First-principles data

zinc-blende Si<sub>0.5</sub>Ge<sub>0.5</sub>, substitutional N impurity at the Si site (N<sub>Si</sub>), an ordered alloy, charge 0, spin 1/2, about Td symmetry, nucleus: Ge with 4 Si at 2.40 to 2.41 Å, 8.05 Å from the atom with the most spin, mean of 12 alike; PBEsol on HSE06 geometries (remark: rough, as it's sensitive to the k-mesh; the isotropic part lacks core polarization); a<sub>iso</sub>(⁷³Ge) -5.13 MHz; anisotropic ⁷³Ge hyperfine coupling constant b (A∥ = a + 2b) -0.09 MHz
Ge-I, divacancy (V<sub>Ge</sub>–V<sub>Ge</sub>), at the measured lattice, charge -1, spin 1/2, about Cs symmetry, nucleus: Ge with 4 Ge at 2.45 to 2.50 Å, 2.5 Å from the atom with the most spin, mean of 2 alike, the lower in isotropic coupling's size of 2 such; PBEsol on HSE06 geometries (remark: this charge is never the stable one; another electronic state than HSE06's; may be spin-contaminated; the isotropic part lacks core polarization); a<sub>iso</sub>(⁷³Ge) -1.46 MHz; anisotropic ⁷³Ge hyperfine coupling constant b (A∥ = a + 2b) -0.51 MHz
rutile GeO2 (space group P42/mnm), vacancy of Ge next to interstitial H, charge -2, spin 1/2, about Cs symmetry, nucleus: Ge with 6 O at 1.76 to 1.97 Å, 1.91 Å from the atom with the most spin; DD-PBE0 on HSE06 geometries (remark: the isotropic part lacks core polarization); a<sub>iso</sub>(⁷³Ge) 10.2 MHz; anisotropic ⁷³Ge hyperfine coupling constant b (A∥ = a + 2b) 0.34 MHz